We ran r2SCAN on monoclinic BeCdZnS$_{3}$ (Cm) (remark: without LO-TO splitting) and found that its highest Γ-point phonon frequency is 529 cm⁻¹. We ran PBEsol on trigonal TlGa$_{3}$Al$_{2}$As$_{6}$ (P3m1) (same cell size and shape as TlGa$_{3}$Al$_{2}$P$_{6}$) (remark: without LO-TO splitting) and found that its highest Γ-point phonon frequency is 416 cm⁻¹. We ran PBEsol on Zr4Au (I4/mmm) (remark: without LO-TO splitting) and found that its highest Γ-point phonon frequency is 209 cm⁻¹. When Cs2Nb2TeSSe4 (P1) is calculated with PBEsol (remark: without LO-TO splitting), the highest Γ-point phonon frequency is 399 cm⁻¹. When Hf5Cr (P4/mmm) is calculated with PBEsol (remark: without LO-TO splitting), the highest Γ-point phonon frequency is 186 cm⁻¹. When rhombohedral Pb$_{3}$CdS$_{2}$Se$_{2}$ (R3m) (uniaxial [11$\bar{2}$0] strain of -1.5%) is calculated with r2SCAN (remark: without LO-TO splitting), the highest Γ-point phonon frequency is 236 cm⁻¹. We ran PBEsol on rhombohedral Nb$_{2}$AlC (R$\bar{3}$m) (ε$_{biax}$ = +3% in the (0001) plane, all other strains zero) (remark: without LO-TO splitting) and found that its highest Γ-point phonon frequency is 624 cm⁻¹. When rhombohedral Ga$_{5}$P$_{3}$Sb$_{2}$ (R3m) is calculated with r2SCAN (remark: without LO-TO splitting), the highest Γ-point phonon frequency is 365 cm⁻¹. When orthorhombic WPd$_{2}$ (Immm) is calculated with EAM (force field) (remark: without LO-TO splitting), the highest Γ-point phonon frequency is 166 cm⁻¹. We ran PBEsol on LiBS2 (I-42d) (remark: without LO-TO splitting) and found that its highest Γ-point phonon frequency is 694 cm⁻¹. When PtZnF4 (I-4) (on the lattice of PdZnF4) is calculated with PET-OMat-S (machine-learned potential) (remark: without LO-TO splitting), the highest Γ-point phonon frequency is 555 cm⁻¹. When monoclinic Cu$_{2}$Al (C2/m) (same cell size and shape as Ag$_{2}$Al) is calculated with PET-MAD-S 1.6 (machine-learned potential) (remark: without LO-TO splitting), the highest Γ-point phonon frequency is 227 cm⁻¹.